Computed values

crystal & case & functional & remark & quadrupole coupling C_Q of ¹⁷O [MHz] \\
\hline
amorphous InGaZnO4 & O atom (bonded to 2 Ga and 1 Zn; 3.97 Å from the defect) at an O vacancy holding one H (charge -1; as H on metal; the missing O was bonded to 1 In and 3 Ga; nearest metals Ga at 2.0 Å, Ga at 2.2 Å, Ga at 2.5 Å, In at 2.5 Å and In at 2.9 Å) & LAK on r²SCAN geometries & such values missed their lab check; a learned potential made the glass; metals trap two of the electrons, and in HSE06 such forms are almost never as stable as charge +1 & 4.42 \\